We ran ωB97X-D3(BJ) on gaseous Sn(OAc)2 (name: bis(acetato)tin) and found that its zero-point energy is 2.803 eV.
When sulfur atom adsorbed on an amorphous SiO2 film surface with 4.1 × 10¹⁴ OH/cm² (0.69 adsorbates per nm²) is calculated with HSE06-D3//r2SCAN+rVV10 (remark: the same calculation in r2SCAN+rVV10 missed its lab check; one small patch, and a learned potential made the glass; the surface is metastable, as it has a lower form; a bond of the surface opens), the adsorption energy (negative if bound) is -1.67 eV.
We ran r²SCAN on an In atom (neighbours O at 2.08, 2.16, 2.21, 2.21, 2.22 and 2.22 Å; nearest metal In at 3.28 Å; 2.65 Å from the defect) at interstitial H (charge +1; as a hydroxyl; nearest metals Ga at 2.4 Å, In at 2.6 Å, In at 2.9 Å, Zn at 3.0 Å and Ga at 3.1 Å) in amorphous In-Ga-Zn oxide (In:Ga:Zn = 2:3:1) (remark: such values missed their lab check, which had only other elements; a learned potential made the glass; includes a lasting rearrangement of the glass) and found that its quadrupole coupling C_Q of ¹¹⁵In is -108 MHz and its field-gradient asymmetry η is 0.56.
We ran rev-vdW-DF2//r2SCAN+rVV10 on CF adsorbed on hydroxylated monoclinic HfO2(-111), with 2.3 terminal OH and 2.3 bridging OH per nm² (coverage 0.76 per nm², intact) (remark: not checked against measurements; at best metastable, as a reacted form is lower in r2SCAN+rVV10) and found that its adsorption energy (negative if bound) is -2.27 eV.
We ran GGA-PBEsol on the band of the antisymmetric Mo-O stretch of O bonded to Mo (one mode per cell) at the reacting site after the step N-H* + MoO2Cl2 → N-MoO2Cl* + HCl on (NH2 + H)/Si(100)-(2×1) with one pair on every dimer and all pairs oriented alike along the row (lateral cell size 1.2 nm²) (remark: not checked against measurements; the product may have lower forms) and found that its infrared intensity (per cell, field normal to the surface) is 29 km/mol.
We ran HSE06 on r2SCAN geometries on an O atom (bonded to 1 In and 3 Zn; 3.43 Å from the defect) at an O vacancy (charge 0; the missing O was bonded to 3 In and 1 Zn; nearest metals Zn at 1.6 Å, In at 1.6 Å, In at 2.3 Å, In at 2.5 Å and Ga at 3.6 Å) in InGaZnO4 in the amorphous state (remark: such values missed their lab check; a learned potential made the glass) and found that its quadrupole coupling C_Q of ¹⁷O is 3.54 MHz.
We ran harmonic transition-state theory on r2SCAN+rVV10//rev-vdW-DF2 on the reaction SiHCH2CHCH2* → SiCH2CHCH2* + H* on Co/Si-terminated CoSi2(110) (remark: the same calculation in rev-vdW-DF2 missed its lab check on barriers; the surface itself rearranges; the saddle has no imaginary mode on a rigid slab) and found that its log10 of the forward rate constant in s⁻¹ (200 °C) is 8.0, its log10 of the forward rate constant in s⁻¹ (300 °C) is 9.3 and its log10 of the forward rate constant in s⁻¹ (400 °C) is 10.2.
We ran LAK + Boltzmann transport with a constant mean free path on beta-LiPb (geometry optimized at the r²SCAN level) (remark: the same calculation in r2SCAN missed its lab check; the lattice has imaginary phonons at 295 K in one or more functionals) and found that its ordinary weak-field Hall coefficient at 295 K (negative if electron-like) is -0.063 ×10⁻¹⁰ m³/C.
We ran PBE0-D3(BJ) on r2SCAN+rVV10 geometries on one Cl2 molecule in hydrogenated amorphous silicon carbonitride (SiCN:H) with 39% H (modelled as Si36N22C28H54) (at one cell's lowest site, centred 2.85 Å from the nearest atom of the undisturbed glass, closest contact Cl to H 2.44 Å) (remark: not checked against measurements; the glass is a bond-switching model; for the intact gas, which may also react with the glass) and found that its solution energy (from the free gas, negative if bound) is -0.45 eV.
We ran transition-state theory on r2SCAN+rVV10 on MoO2Cl2 adsorbed on a full inhibitor layer of aniline (bound by aniline → C6H6N* + ½ H2; 1.9 per nm²) on clean Ru(0001) surface (lateral cell area: 1.57 nm²) (remark: not checked against measurements; with estimated vibrations) and found that its Arrhenius activation energy of molecular desorption (400 °C) is 3.12 eV, its log10 of the prefactor of molecular desorption in s⁻¹ (400 °C) is 17.4, its log10 of the rate constant of molecular desorption in s⁻¹ (250 °C) is -12.7, its log10 of the rate constant of molecular desorption in s⁻¹ (400 °C) is -6.0 and its log10 of the rate constant of molecular desorption in s⁻¹ (550 °C) is -1.7.
We ran r2SCAN-D4//ωB97X-D3(BJ) on the gas-phase dissociative electron attachment e⁻ + AlMe2Cl → AlMeCl + CH3⁻ (remark: not checked against measurements) and found that its thermochemical threshold energy at 0 K is 3.39 eV.
When a vacant carbon site neighboring the hydrogen interstitial in 4H-silicon carbide (4H polytype, charge -1, on the C site with 4 Si at 1.89 Å, atom: C with 4 Si at 1.85 to 1.90 Å, 2.6 Å from the defect) is calculated with PBEsol ΔSCF on r2SCAN geometries (remark: such values missed their lab check), the core-level C 1s binding-energy shift (relative to the same site in the perfect crystal) is -0.52 eV and the core-level C 1s binding-energy shift (relative to the mean over C's sites in the perfect crystal) is -0.49 eV.